DFT results

| crystal | symmetry | case | method | result |
|---|---|---|---|---|
| Sc4GaSeS2 | P2/m | - | SevenNet-l3i5 (machine-learned potential) | K0 89 GPa |
| NaAgBaCoV₂O₈ | P3m1 | - | PBEsol | magnetic moment 0.21 μB per atom |
| Mo₃GaC₂ | P6₃/mmc | - | r2SCAN | atomic volume 12.4 Å^3/atom |
| La4PdPt3Si4 | C2 | +2% biaxial strain in the (001) plane, other dimensions held | PET-OMat-S (machine-learned potential) | ΔE vs. the undeformed cell 12.13 meV atom⁻¹; average in-plane stress (tensile positive) 4.119 GPa |